Computed values

crystal & symmetry & system & method & electronic density of states near the Fermi level (within about 0.4 eV) [states/eV per atom] \\
\hline
ZrSnTe (zirconium tin telluride) & P4/nmm & neutral point defect V_{Sn}, 24-atom cell & PBE & 0.389 \\
TaNbP2 (tantalum niobium phosphide) & Cm & neutral point defect V_{P} (site 2 of 6), 36-atom cell & r2SCAN & 0.282 \\
HfTiC2 (hafnium titanium carbide) & P3m1 & - & PBE & 0.112 \\
Si4Ge3C & P-42m & neutral Ge-on-Si antisite, under -3% of biaxial strain in the (001) plane, 32-atom cell & PBEsol & 0.133 \\